formula  space group  case  functional  remark  energy of formation [eV/atom]
Sc₃TeSe₂  #164  -  PBE+D3(BJ)  -  -1.35
Co₂NiSi₆  #12  C2/m ordered phase  vdW-DF-cx  doubtful: it includes the strain energy of another functional's geometry  -0.48